DFT results

tetragonal Eu2GaO3F (P4/nmm, tetragonal) was studied in r²SCAN, where its states at the Fermi level per eV per atom of its element (Eu 5d) equals 0.006, its states at the Fermi level per eV per atom of its element (Eu 4f) equals 0.75, its states at the Fermi level per eV per atom of its element (Ga 4s) equals 0.005, its states at the Fermi level per eV per atom of its element (Ga 4p) equals 0.001, its states at the Fermi level per eV per atom of its element (O 2p) equals 0.007 and its states at the Fermi level per eV per atom of its element (F 2p) equals 0.003.

Within r²SCAN, orthorhombic CsLiThO3 (Cmcm, orthorhombic) is found to have a volume of 18.6 Å³/atom.

Within r²SCAN, Ca2MgMoN4 (Pmn21) is found to have a distance to the next valence band of 0.00 eV.

Within r²SCAN, orthorhombic FeCoCuGe2 (Pmma, orthorhombic) is found to have a formation energy of -0.01 eV/atom.

AuSnS2 (R-3m) was studied in r2SCAN+rVV10, where its volume equals 25.4 Å³/atom.

cubic PtCu2Au (Fm-3m, cubic) was studied in r²SCAN, where its formation energy equals -0.11 eV/atom.

La3AuSn3 (C2/m) was studied in r²SCAN, where its electrons per atom (filled shells, La 5d) equals 2.2, its band centre from the Fermi level (filled shells, La 5d) equals -1.87 eV, its electrons per atom (filled shells, La 4f) equals 0.1, its band centre from the Fermi level (filled shells, La 4f) equals -1.54 eV, its electrons per atom (filled shells, Au 5d) equals 9.6 and its band centre from the Fermi level (filled shells, Au 5d) equals -4.97 eV.

tetragonal CaGa4 (I4/mmm, tetragonal) was studied in r²SCAN, where its unscreened plasma energy of free electrons equals 5.07 eV, its least unscreened plasma energy over polarisations equals 2.93 eV, its lowest plasmon equals 13.42 eV, its sunlight absorbed by an opaque piece equals 37 %, its daylight through a 10 nm film equals 13 % and its width of hyperbolic range equals 0.28 eV.

Within r2SCAN+U, KMnCl3·2H2O (P-1) is found to have an effective density of valence states at 300 K of 5.7e+20 per cm³, a distance to the next valence band of its spin of 0.09 eV and a distance to the valence top of the other spin of 1.11 eV.

orthorhombic RbLuCuTe3 (Cmcm, orthorhombic) was studied in r2SCAN+rVV10, where its states at the Fermi level per eV per atom of its element (Lu 5d) equals 0.14, its states at the Fermi level per eV per atom of its element (Lu 4f) equals 0.007, its states at the Fermi level per eV per atom of its element (Cu 3d) equals 0.51, its states at the Fermi level per eV per atom of its element (Te 5s) equals 0.005 and its states at the Fermi level per eV per atom of its element (Te 5p) equals 0.71.

Tl3Sc3PaS8 (R-3m) was studied in HSE, where its computed least direct gap equals 0.93 eV.

Within r2SCAN+rVV10, Ca2GaBiP (P21/m) is found to have an interband ε2 (3 eV) of 11 and an interband ε2 (5 eV) of 8.0.

orthorhombic BiTaO4 was studied in r²SCAN, where its elastic constant (C44) equals 43.2 GPa, its elastic constant (C55) equals 51.6 GPa and its elastic constant (C66) equals 33.5 GPa.

Within r2SCAN+U, triclinic K2Ni(H2P2O7)2·2H2O (P-1, triclinic) is found to have an elastic constant (C45) of 0.0 GPa, an elastic constant (C46) of 0.4 GPa and an elastic constant (C56) of 1.9 GPa.

Within r²SCAN, YSc2P3 (P-3m1) is found to have an interband ε2 (3 eV) of 11 and an interband ε2 (5 eV) of 8.8.

Within r²SCAN, orthorhombic La2YZnS5 (Cmc21, orthorhombic) is found to have an electrons per atom (filled shells, La 5d) of 1.8, an electrons per atom (filled shells, La 4f) of 0.2, a band centre from the Fermi level (filled shells, La 4f) of -3.30 eV, an electrons per atom (filled shells, Y 4d) of 1.9, an electrons per atom (filled shells, Zn 3d) of 10 and a band centre from the Fermi level (filled shells, Zn 3d) of -8.81 eV.

rhombohedral Sc4CoCu2Al (R-3m, rhombohedral) was studied in r²SCAN, where its colour CIELAB (L*) equals 73, its colour CIELAB (a*) equals 2, its colour CIELAB (b*) equals 0.00 and its colour CIELAB (C*) equals 2.

Within r²SCAN, TiVCo (Cmcm) is found to have an interband ε2 (0.5 eV) of 52, an interband ε2 (0.75 eV) of 43, an interband ε2 (1 eV) of 37, an interband ε2 (1.25 eV) of 37, an interband ε2 (1.5 eV) of 33 and an interband ε2 (2 eV) of 28.

Within r2SCAN+rVV10, tetragonal Ba2TeF2 (I4/mmm, tetragonal) is found to have a bulk modulus of 45 GPa.

Within r2SCAN+rVV10, triclinic RbAlBr6 (P1, triclinic) is found to have an energy above hull of 26 meV/atom, a cohesive energy of 2.85 eV/atom and a density of 3.56 g/cm³.

tetragonal Ta2CN (P4/mmm, tetragonal) was studied in r²SCAN, where its resistivity times mean free path along worst axis equals 5.73 ×10⁻¹⁶ Ω m².

Within r2SCAN+rVV10, triclinic C5H5NICl (P-1, triclinic) is found to have a computed band gap of 2.22 eV.

Within r²SCAN, orthorhombic Sc2Pt4GeSi (Amm2, orthorhombic) is found to have an elastic constant (C11) of 381 GPa, an elastic constant (C12) of 136 GPa, an elastic constant (C13) of 99.9 GPa, an elastic constant (C22) of 224 GPa, an elastic constant (C23) of 166 GPa and an elastic constant (C33) of 235 GPa.

ScZr6In (P4/mmm) was studied in r²SCAN, where its elastic constant (C11) equals 125 GPa, its elastic constant (C12) equals 74.9 GPa, its elastic constant (C13) equals 69.5 GPa, its elastic constant (C33) equals 133 GPa, its elastic constant (C44) equals 56.7 GPa and its elastic constant (C66) equals 60.0 GPa.

KAgCoCl6 (C2) was studied in r2SCAN+U+rVV10, where its formation energy equals -0.98 eV/atom.

Within r²SCAN, cubic PdCuAuIn (F-43m, cubic) is found to have an absorption of a small sphere in water (400 to 700 nm) of 33 μm²/μm³ and an absorption of a small sphere in water (700 to 1350 nm) of 0.77 μm²/μm³.

La6OsCl10 (P-1) was studied in r2SCAN+rVV10, where its electron density of states mass equals 4.8 m_e, its effective density of conduction states at 300 K equals 2.6e+20 per cm³, its distance to the next conduction band equals 0.52 eV, its hole mass equals 5.7 m_e, its hole density of states mass equals 7.6 m_e and its effective density of valence states at 300 K equals 5.3e+20 per cm³.

Within r²SCAN, monoclinic ScTi2Te4 (C2/m, monoclinic) is found to have a Curie Weiss temperature of 288 K.

tetragonal BaAuSi3 (I4mm, tetragonal) was studied in r²SCAN (remark: metallic, and in good metals electrons carry most of the heat), where its electronic thermal conductivity by Wiedemann Franz at 300 K equals 39 W/(m K), its bulk over shear modulus equals 1.49, its longitudinal sound speed equals 4.76 km/s, its transverse sound speed equals 2.84 km/s, its mean sound speed equals 3.14 km/s, its Debye temperature equals 341 K and its minimum lattice thermal conductivity equals 0.77 W/(m K).

Within r²SCAN, La4RhSb (C2/c) is found to have a resistivity times mean free path along worst axis of 50.6 ×10⁻¹⁶ Ω m².

Within r²SCAN, tetragonal Sc2Mg2PtCuZn2 (P-4m2, tetragonal) is found to have a states at the Fermi level per eV per atom of its element (Sc 3d) of 1.13, a states at the Fermi level per eV per atom of its element (Pt 5d) of 0.21, a states at the Fermi level per eV per atom of its element (Cu 3d) of 0.11 and a states at the Fermi level per eV per atom of its element (Zn 3d) of 0.012.

Within r²SCAN, the Mössbauer signal from 237Np nuclei in monoclinic Na2UNpN4 (P2/m, monoclinic) is found to have an isomer shift against NpAl2 (Np) of -17 mm/s.